formula; system; functional; remark; log10 of the net rate per site in s⁻¹ at 150 °C, for this reaction in the absence of competing ones; log10 of the net rate per site in s⁻¹ at 250 °C, for this reaction in the absence of competing ones; log10 of the net rate per site in s⁻¹ at 350 °C, for this reaction in the absence of competing ones
a-HfO2 with a surface OH coverage of 6.7 per nm²; "reaction O-H* + HfCp(NMe2)3 → O-Hf(C5H5)(NMe2)2* + HNMe2 (HfCp(NMe2)3 = (cyclopentadienyl)tris(dimethylamido)hafnium) at a full inhibitor layer of butylphosphonic acid (bound by BuPO3H2 + OH* → PC4H10O3* + H2O; 3.3 per nm²), less one molecule per cell,, supercell area 1.19 nm², p_gas = 10 Pa"; transition-state theory on ωB97M-V//r²SCAN+rVV10; "not checked against measurements; from a constrained structure, not a true saddle; one patch of a glass that a learned potential made; with estimated vibrations"; 4.1; 4.0; 2.8